First-principles data

AlBO3 (R-3c), keeping the CrBO3 lattice; PBEsol; lowest optical phonon at the zone centre (negative if imaginary) 279.7 cm⁻¹
IrCoCu2Al4 (Cmm2); PBE; lowest optical phonon at the zone centre (negative if imaginary) 98.65 cm⁻¹
TaAs2 (C2/m), (010) biaxial strain, ε = -0.8%; PET-OMAD-S+D3(BJ) (machine-learned potential); lowest optical phonon at the zone centre (negative if imaginary) 126.2 cm⁻¹
TaWN2 (Pmm2), (010) biaxial strain, ε = +1%; MACE-MPA-0 (machine-learned potential); lowest optical phonon at the zone centre (negative if imaginary) 113.1 cm⁻¹
LiCl (P6_3mc), strained +3% in shear between [0001] and [11-20]; PBEsol; lowest optical phonon at the zone centre (negative if imaginary) 72.74 cm⁻¹; mean electronic relative permittivity 2.540; long-wavelength refractive index (mean over directions) 1.594 [lab value: unstrained LiCl (Fm-3m): electronic permittivity 2.7 (table mostly at 300 K); unstrained LiCl (rocksalt, Fm-3m): refractive index 1.66 (single crystal)]
CuPt-ordered Ga2PAs (R3m), +1.5% [0001] uniaxial strain; MACE-MPA-0 (machine-learned potential); lowest optical phonon at the zone centre (negative if imaginary) 75.50 cm⁻¹
fluorite-type CoSi2, ε_biax = -2.25% in the (110) plane, all other strains zero; PET-MAD-S 1.6 (machine-learned potential); lowest optical phonon at the zone centre (negative if imaginary) 330.4 cm⁻¹
MgZnO2 (Pmn2_1); revPBE+D3; lowest optical phonon at the zone centre (negative if imaginary) 100.7 cm⁻¹
CuZnO2 (Cm); MACE-MPA-0 (machine-learned potential); lowest optical phonon at the zone centre (negative if imaginary) 65.27 cm⁻¹
D022 NbAl3 (I4/mmm); PET-OMAD-S (machine-learned potential); lowest optical phonon at the zone centre (negative if imaginary) 176.9 cm⁻¹
Li4WO4 (I4/m); PET-OMat-S (machine-learned potential); lowest optical phonon at the zone centre (negative if imaginary) 188.0 cm⁻¹
Hf2ZrTiSi4 (Pmm2); PET-OMat-S (machine-learned potential); lowest optical phonon at the zone centre (negative if imaginary) -89.42 cm⁻¹